r2SCAN meta-GGA run on amorphous InGaZnO4 of low density (4.75 g/cm³), H atom (of a hydroxyl; nearest O at 0.977 and 1.75 Å; its O has Zn at 1.91 Å (which has 4 O), In at 2.26 Å (4 O)) at interstitial H (charge -1; as a hydroxyl; nearest metals Zn at 2.3 Å, Ga at 2.3 Å, In at 2.6 Å, In at 2.8 Å and In at 2.8 Å) (remark: such values missed their lab check, which had only other elements; a learned potential made the glass; it may ionize in a larger cell; metals trap two of the electrons, and in HSE06 such forms are almost never as stable as charge +1; includes a lasting rearrangement of the glass) finished: ²H C_Q = 0.248 MHz, asymmetry parameter of the nuclear quadrupole interaction = 0.03